RbLaCuO3 [Imm2], at 4 GPa by DFT-PBEsol -> volume per atom 14.7 Å³ per atom
LaBiAl₂O₆ [I-42m, No. 121] by DFT-PBEsol -> volume per atom 10.7 Å³ per atom
double perovskite La2CrFeO6 [R-3], +1.5% uniaxial strain along [1-100] by MACE-MPA-0+D3(BJ) (machine-learned potential) -> volume per atom 12.3 Å³ per atom
Mg₂CoNb₂O₈ [C2/c, No. 15] by PBE+U -> volume per atom 11.5 Å³ per atom
ThCr₂Si₂ [I4/mmm, No. 139], +2% (001) biaxial strain by DFT-PBEsol -> volume per atom 17.1 Å³ per atom
Sc₅Al₃N₈ [P2/m, No. 10], Pm-type order, 54% pairs of dissimilar atoms by MACE-MPA-0 (machine-learned potential) -> volume per atom 10.6 Å³ per atom
ZrTe₂ [Cmce, No. 64] by PBE+D3(BJ) -> volume per atom 29.6 Å³ per atom
Ge₅Si₃ [R3m, No. 160] by SevenNet-0 (machine-learned potential) -> volume per atom 22.2 Å³ per atom
La₂MnFeO₆ [R-3, No. 148] by DFT-PBEsol (remark: not the ground state) -> volume per atom 11.6 Å³ per atom
Cu2Cd5 [P63/mmc], +0.75% uniaxial strain along [0001] by PBE+D3(BJ) -> volume per atom 18.0 Å³ per atom
Nb7V [P2/m], +1.6% uniaxial strain along [010] by DFT-PBEsol -> volume per atom 17.0 Å³ per atom
In₅AlN₆ [P-4m2, No. 115] by DFT (r2SCAN) -> volume per atom 14.6 Å³ per atom